We ran r2SCAN ΔSCF on r2SCAN+rVV10 geometries on a surface Ru atom (bonded to 9 Ru, and to N of the adsorbate; 1.2 Å below the adsorbate-free surface's top heavy atom) beside intact adsorbed NH2 on Ru(0001) slab with an ordered (2×2) overlayer of O adatoms in threefold hcp positions (¼ monolayer) (coverage 0.99 × 10¹⁴ cm⁻²) and found that its core-level Ru 3d5/2 binding energy (from the Fermi level, calibrated to one measured line) is 279.75 eV, its core-level Ru 3d5/2 binding-energy shift (relative to the substrate's own line) is -0.25 eV, its initial-state part of the Ru 3d5/2 shift (relative to the substrate's own line) is -0.20 eV and its final-state (screening) part of the Ru 3d5/2 shift (relative to the substrate's own line) is -0.05 eV.
We ran r2SCAN ΔSCF on r2SCAN+rVV10 geometries on a Ru atom (bonded to 10 C) of gaseous (benzene)(1,3-cyclohexadiene)ruthenium (Ru(C6H6)(chd)) (one molecule in free space) (remark: its lab check passed, but lacked some of these elements; its calibration, in a metal, may not carry over; less sure for a transition metal in a compound) and found that its core-level Ru 3d5/2 binding energy (from the vacuum level, calibrated to one measured line) is 285.35 eV.
We ran PBEsol ΔSCF on r2SCAN+rVV10 geometries on a surface Ru atom (bonded to H, 6 Al and 4 Ru; level with the adsorbate-free surface's top heavy atom; one of 2 alike) beside reacted HF (split into F (on Al and Ru) and H (on Ru)) on bare RuAl (110) substrate (coverage 1.00 × 10¹⁴ cm⁻²) (remark: its lab check passed, but had no case like this; its calibration, in a metal, may not carry over; other products may be lower) and found that its core-level Ru 3d5/2 binding energy (from the Fermi level, calibrated to one measured line) is 278.63 eV.
We ran RPBE ΔSCF on r2SCAN+rVV10 geometries on a Ru atom (in C5H5Ru; bonded to 5 C, and to O and 3 Ir of the surface) of the adsorbed product of the step RuCp2 → Ru(C5H5)* + C5H5* on Ir(111)-(2×2) with 0.25 ML of O in fcc sites (coverage 0.98 × 10¹⁴ cm⁻²) (remark: its lab check passed, but had no case like this; its calibration, in a metal, may not carry over; the product may have lower forms; less sure for a transition metal in a compound) and found that its core-level Ru 3d5/2 binding energy (from the Fermi level, calibrated to one measured line) is 279.91 eV.